Simulation summary

According to r2SCAN, an In atom (bonded to 6 O; 2.72 Å from the defect) at an O vacancy holding two H (charge +2; as one H on metal and a hydroxyl; the missing O was bonded to 2 In and 1 Ga; nearest metals Ga at 1.8 Å, In at 2.3 Å, In at 2.4 Å, Ga at 3.2 Å and In at 3.4 Å) in low-density a-InGaZnO$_4$ (ρ = 5.24 g/cm³) (remark: not checked against measurements; a learned potential made the glass; without the cell's charged background, about 0.2 eV higher per unit of positive charge; with the core hole its sign may differ) has an In 1s XPS binding energy shift (initial-state approximation) referenced to the mean of all In sites in the defect-free film of 0.25 eV and an initial-state chemical shift of the In 1s XPS binding energy from the same atom's defect-free value of 0.22 eV. According to LAK on r2SCAN geometries, a Ga atom (neighbours O at 1.81, 1.85, 1.88 and 1.89 Å; nearest metal Ga at 3.00 Å; 2.45 Å from the defect) at an O vacancy (charge +2; the missing O was bonded to 2 Ga; nearest metals Ga at 2.4 Å, Ga at 2.7 Å, Ga at 3.0 Å, Ga at 3.3 Å and Ga at 3.5 Å) in amorphous Ga2O3 (remark: such values missed their lab check; a learned potential made the glass) has a ⁷¹Ga C_Q of -20.8 MHz and an electric-field-gradient (EFG) asymmetry η of 0.46. At the optB88-vdW//rev-vdW-DF2 level, TiN(100) slab with N/Ti termination and a CH$_3$O adsorbate layer (slab cell with a surface area of 1.07 nm²) (remark: not checked against measurements) shows a mean formation energy per adsorbate at 0.9 per nm², referenced to CH$_4$(g), H$_2$O(g) and H$_2$(g) of -0.19 eV, a mean formation energy per adsorbate at 1.9 per nm², referenced to CH$_4$(g), H$_2$O(g) and H$_2$(g) of -0.22 eV, a mean formation energy per adsorbate at 3.7 per nm², referenced to CH$_4$(g), H$_2$O(g) and H$_2$(g) of -0.26 eV, a mean formation energy per adsorbate at 5.6 per nm², referenced to CH$_4$(g), H$_2$O(g) and H$_2$(g) of -0.27 eV, a mean formation energy per adsorbate at 6.5 per nm², referenced to CH$_4$(g), H$_2$O(g) and H$_2$(g) of -0.27 eV and a mean formation energy per adsorbate at 8.4 per nm², referenced to CH$_4$(g), H$_2$O(g) and H$_2$(g) of -0.21 eV. At the scalar-relativistic r2SCAN level, an isolated neutral He–Br atom pair (lowest-energy state found, with respect to the isolated atoms) (remark: not checked against measurements) shows an E$_{int}$ at R = 1.3 Å of 5.940 eV, an E$_{int}$ at R = 1.4 Å of 4.217 eV, an E$_{int}$ at R = 1.5 Å of 2.992 eV, an E$_{int}$ at R = 1.6 Å of 2.119 eV, an E$_{int}$ at R = 1.8 Å of 1.056 eV and an E$_{int}$ at R = 2 Å of 0.518 eV.